an N vacancy near the interface of SiO2 on GaN(1-100), 0.5 Å into the GaN from interface 1; r²SCAN (remark: one site in one model; one charge is only metastable; the same calculation in HSE06 missed its lab check); -1/-2 trap level above the GaN valence band edge 3.48 eV
N vacancy plus F close to the interface between Al2SiO5 and the (0001) face of GaN, 1.5 Å into the GaN from interface 1, the Ga face, (0001), of GaN against Al2SiO5; r²SCAN (remark: one site in one model; a metastable level in HSE06; the same calculation in HSE06 missed its lab check); +2/+1 trap level above the GaN valence band edge 2.05 eV
V_O–2H complex near the HfO2/GaN(0001) interface, 0.8 Å into the amorphous HfO2 from interface 1, the Ga face, (0001), of GaN against HfO2; TASK (remark: one site in one model; a metastable level in HSE06; the passivant doesn't stay bonded at the defect; includes a wider rearrangement of the stack; the same calculation in HSE06 missed its lab check); +4/+3 trap level above the GaN valence band edge 1.12 eV; +3/+2 trap level above the GaN valence band edge 0.20 eV
Mg on Ga's site near the interface of Al2O3 on GaN(0001), 3.5 Å into the GaN from interface 1, the Ga face, (0001), of GaN against Al2O3; TASK (remark: one site in one model; one charge is only metastable; the same calculation in HSE06 missed its lab check); 0/-1 trap level above the GaN valence band edge -0.16 eV
F on N's site with added H near the interface of Si3N4 on the polar faces of GaN, 3.2 Å into the GaN from interface 1, the Ga face, (0001), of GaN against Si3N4; HSE (remark: one site in one model; its depth differs with its charge; this method missed its lab check); +3/+1 trap level above the GaN valence band edge 1.32 eV
a Ga vacancy near the interface of pseudomorphic Al0.25Ga0.75N on GaN(0001), 6.2 Å into the GaN from interface 1, the Ga face, (0001), of GaN against Al0.25Ga0.75N, at a site bonded to 4 N; r²SCAN (remark: one site in one model; the defect moves or rebonds away from this site; the same calculation in HSE06 missed its lab check); +3/0 trap level above the GaN valence band edge 0.12 eV